compound & space group & case & functional & remark & result \\
\hline
(001)Ge/Al$_2$O$_3$ structure & - & Al atom (bonded to 5 O at 1.79 to 1.98 Å; 3.4 Å from the defect's centre; 2.9 Å into the amorphous Al2O3 from the interface) at a Ge dangling bond (backed by three Ge) (charge +1; 0.3 Å into the Ge from the interface) in a stack & HSE06 & one small model of the interface; includes a wider rearrangement of the stack & ground-state intrinsic atomic orbital (IAO) charge on the aluminum atom 1.35 e \\
amorphous InGaZnO_x (In/Ga/Zn molar ratio 2/3/1) & - & O atom (bonded to 2 In and 1 Ga at 1.84 to 2.20 Å), defect-free, quenched sample 4 & LAK on r2SCAN geometries & such values missed their lab check; a learned potential made the glass & C_Q(¹⁷O) 3.70 MHz \\
a-GaZnO (Ga:Zn = 5:1) & - & O atom (bonded to 3 Ga; 3.25 Å from the defect) at interstitial H (charge -1; as a hydroxyl; nearest metals Zn at 2.3 Å, Ga at 2.3 Å, Ga at 2.4 Å, Ga at 2.7 Å and Ga at 3.0 Å) & r2SCAN & such values missed their lab check; a learned potential made the glass; metals trap two of the electrons; includes a lasting rearrangement of the glass & C_Q(¹⁷O) 5.37 MHz; EFG asymmetry parameter η 0.34 \\
silver (Ag) & Fm$\bar{3}$m & interstitial nitrogen diffusion, under 1 bar of N2, as if the solution stayed dilute and no compound formed & PBEsol + harmonic transition-state theory on rescaled r2SCAN geometries and vibrations & the same calculation in r2SCAN missed its lab check on diffusivities & common logarithm of the permeability coefficient in atoms per metre per second at 100 °C -29.4; common logarithm of the permeability coefficient in atoms per metre per second at 400 °C -8.1; common logarithm of the permeability coefficient in atoms per metre per second at 800 °C 1.8 \\